Computed values

Pca2_1 ZrO2 (111) slab in vacuum (6 cation layers), polar axis c, with 1 × (OH⁻ added on the positive face and H⁺ added on the negative face), doped with 1 Ge for Zr per 46 Å² cell, dopants in the outermost cation layer at the polarization's negative face | PBEsol on r2SCAN+rVV10 geometries (remark: the same calculation in r2SCAN+rVV10 missed its lab check; includes a lasting rearrangement of the host) | segregation energy per Ge atom from the film center, negative if favored: -0.479 eV per Ge